Simulation summary

When Cu2 Ga2 S1 Se3 (C2) (temperature: 300) is calculated with HSE, the BTE-predicted c-direction phonon thermal conductivity κ_ph at 300 K in HSE06 is 5.70 W m⁻¹ K⁻¹.